β-Si₃N₄(0001) with F and NH coverages of 6.0 and 6.0 nm⁻², respectively, etch step (*N)2SiF2 + Cl(g) → (*N)SiClF2 + *N• (Cl• breaking the Si-N back bond, from the Si side; once the site has reacted with 1 HF; the site also has a dative bond to *NH2), surface area of 1.50 nm² per cell | rev-vdW-DF2//r2SCAN+rVV10 (remark: r2SCAN+rVV10 missed its lab check on barriers; any barrier to the etchant's arrival is left out; other bonds change too; semilocal DFT tends to lower or remove radicals' barriers; the saddle covers only a later part of the step; the saddle covers only part of the step; the saddle may be that of another motion) | Ea,rev: 0.57 eV
heavily doped Si (Fd-3m) with Be substituting for 1.56% of the host atoms (7.7×10²⁰ cm⁻³), neutral dopants in a periodic supercell, undoped r2SCAN lattice parameters, without SOC | TASK on r2SCAN geometries (remark: not checked against measurements) | root-mean-square matrix element for hole scattering by dopants, multiplied by the cell volume, at wavevector transfer 0.58 Å⁻¹ and 0.29 eV from the band edge: 110 eV Å³